{"compound": "Mg3H2Cl4", "space_group": "I4/mmm", "system": "(100) surface, 3.6 Å film", "method": "revPBE+D3(BJ)", "calculated band gap [eV]": 4.47}